Crystal, Space group, System, Functional, Largest shift of a host atom [Å]
C2SiTa, "P6_3mc, No. 186", "neutral lithium interstitial, 32-atom cell", PBE, 0.127
thallium arsenic selenide (Tl3AsSe3), "R3m, No. 160", "neutral thallium self-interstitial, 28-atom cell", r2SCAN, 0.661
AlC2V, "R3m, No. 160", "neutral hydrogen interstitial, 28-atom cell", PBEsol, 0.169
AlF3, Pm-3m, "neutral Li interstitial, 32-atom cell", r2SCAN, 0.060